Calculated properties

Task: estimate the PBEsol result for CuPt-ordered InAlP2 [R3m].
Answer: cell volume per atom 22.8 A^3/atom

Q: What does SevenNet-l3i5 (machine-learned potential) give for rhombohedral Ge7 Si1 [R3, no. 146]?
A: The cell volume per atom is 21.4 A^3/atom.